Computed values

GaAl₃P₄ (P4̄3m, #215), Cu incorporated on the Ga sublattice, atomically ordered alloy; DFT-r2SCAN; nearest-neighbour Cu–P distance, charge state -2: 2.30 angstrom; distance of the Cu atom from the lattice site, charge -2: 0.01 angstrom